Computed values

Within DFT (PBEsol), hexagonal CaFe₂Ni₃ (P6/mmm) is found to have a largest atomic magnetic moment of 2.65 μB, a volume magnetization μ0M of 0.99 T, a spin polarization ratio at the Fermi energy (absolute value) of 53 % and an energy change from FM to the most stable non-FM ordering of 42 meV per magnetic atom. orthorhombic Mn₄FeCo₃ (Immm) was studied in DFT (r2SCAN), where its largest atomic magnetic moment equals 3.27 μB, its volume magnetization μ0M equals 0.00 T, its spin polarization ratio at the Fermi energy (absolute value) equals 0.00 % and its energy change from FM to the most stable non-FM ordering equals -126 meV per magnetic atom. orthorhombic Y₁₂Si₂₄N₄₃ (Cmm2) was studied in DFT (r2SCAN) (remark: the magnetic order is undecided), where its largest atomic magnetic moment equals 0.07 μB and its volume magnetization μ0M equals 0.01 T. Within r2SCAN+U, orthorhombic WO₂ (Pbcn) is found to have a largest atomic magnetic moment of 0.89 μB, a volume magnetization μ0M of 0.00 T and an energy change from FM to the most stable non-FM ordering of -26 meV per magnetic atom. orthorhombic LaMn₂AsN (Cmcm) was studied in DFT (r2SCAN), where its largest atomic magnetic moment equals 3.12 μB, its volume magnetization μ0M equals 0.00 T, its spin polarization ratio at the Fermi energy (absolute value) equals 0.00 % and its energy change from FM to the most stable non-FM ordering equals -259 meV per magnetic atom. rhombohedral La₂FeAlO₆ (R-3) was studied in hybrid DFT (HSE06), where its largest atomic magnetic moment equals 4.03 μB, its volume magnetization μ0M equals 0.00 T and its energy change from FM to the most stable non-FM ordering equals -9 meV per magnetic atom. triclinic Ni₃CrMoO₈(SO₄) (P-1) was studied in r2SCAN+D4, where its largest atomic magnetic moment equals 1.66 μB, its volume magnetization μ0M equals 0.00 T and its energy change from FM to the most stable non-FM ordering equals -13 meV per magnetic atom. orthorhombic BaLa₆Al₂ThN₆ (Amm2) was studied in DFT (r2SCAN) (remark: the magnetic order is undecided), where its largest atomic magnetic moment equals 0.07 μB, its volume magnetization μ0M equals 0.03 T and its spin polarization ratio at the Fermi energy (absolute value) equals 10 %. La4MgFe2O12 (R-3) was studied in r2SCAN+U, where its largest atomic magnetic moment equals 2.62 μB, its volume magnetization μ0M equals 0.00 T and its energy change from FM to the most stable non-FM ordering equals -10 meV per magnetic atom. Within r2SCAN+rVV10, Ta7Te4Se9 (P1) (remark: the magnetic order is undecided) is found to have a largest atomic magnetic moment of 0.08 μB, a volume magnetization μ0M of 0.00 T, a spin polarization ratio at the Fermi energy (absolute value) of 23 % and an energy change from FM to the most stable non-FM ordering of 0.0 meV per magnetic atom. rhombohedral CoPdPt (R-3m) was studied in DFT (r2SCAN), where its largest atomic magnetic moment equals 2.13 μB, its volume magnetization μ0M equals 0.73 T, its spin polarization ratio at the Fermi energy (absolute value) equals 49 % and its energy change from FM to the most stable non-FM ordering equals 5 meV per magnetic atom. C15 ScCo₂ was studied in DFT (r2SCAN), where its largest atomic magnetic moment equals 1.53 μB, its volume magnetization μ0M equals 0.60 T, its spin polarization ratio at the Fermi energy (absolute value) equals 61 % and its energy change from FM to the most stable non-FM ordering equals 72 meV per magnetic atom. Within DFT (r2SCAN), rhombohedral Mn₃FeCo₄ (R-3m) is found to have a largest atomic magnetic moment of 3.05 μB, a volume magnetization μ0M of 2.18 T, a spin polarization ratio at the Fermi energy (absolute value) of 80 % and an energy change from FM to the most stable non-FM ordering of 102 meV per magnetic atom. rhombohedral Ta₃Ru₈Sn₅ (R-3m) was studied in DFT (r2SCAN), where its largest atomic magnetic moment equals 0.66 μB, its volume magnetization μ0M equals 0.13 T, its spin polarization ratio at the Fermi energy (absolute value) equals 80 % and its energy change from FM to the most stable non-FM ordering equals 7 meV per magnetic atom. Within r2SCAN+rVV10, RbSr3N8 (P4/nmm) is found to have a largest atomic magnetic moment of 0.26 μB, a volume magnetization μ0M of 0.00 T and a spin polarization ratio at the Fermi energy (absolute value) of 0.00 %. Within DFT (r2SCAN), tetragonal Pb₂VO₄ (P4₂/mbc) is found to have a largest atomic magnetic moment of 0.82 μB, a volume magnetization μ0M of 0.11 T and an energy change from FM to the most stable non-FM ordering of 1 meV per magnetic atom. tetragonal LiTb₄Ni (P4/mcc) was studied in DFT (r2SCAN) (remark: 4f moments left out; the magnetic order is undecided), where its largest atomic magnetic moment equals 0.09 μB, its volume magnetization μ0M equals 0.07 T, its spin polarization ratio at the Fermi energy (absolute value) equals 4 % and its energy change from FM to the most stable non-FM ordering equals 3 meV per magnetic atom. triclinic La₇Cu₁₆SnO₃₂ (P1) was studied in hybrid DFT (HSE06) (remark: the magnetic order is undecided), where its largest atomic magnetic moment equals 0.71 μB, its volume magnetization μ0M equals 0.16 T and its energy change from FM to the most stable non-FM ordering equals -1 meV per magnetic atom. tetragonal ScCoPt₅Sn (P4/mmm) was studied in DFT (r2SCAN), where its largest atomic magnetic moment equals 1.91 μB, its volume magnetization μ0M equals 0.00 T, its spin polarization ratio at the Fermi energy (absolute value) equals 0.00 % and its energy change from FM to the most stable non-FM ordering equals -31.9 meV per magnetic atom. Within DFT (r2SCAN), tetragonal VW₄Pb (I4/mmm) (remark: the magnetic order is undecided) is found to have a largest atomic magnetic moment of 1.47 μB, a volume magnetization μ0M of 0.00 T, a spin polarization ratio at the Fermi energy (absolute value) of 0.00 % and an energy change from FM to the most stable non-FM ordering of -0.7 meV per magnetic atom. orthorhombic Mg₈Ni₁₅CrO₂₄ (Cmm2) was studied in r2SCAN+U (remark: the magnetic order is undecided), where its largest atomic magnetic moment equals 3.07 μB, its volume magnetization μ0M equals 0.05 T and its energy change from FM to the most stable non-FM ordering equals -77 meV per magnetic atom.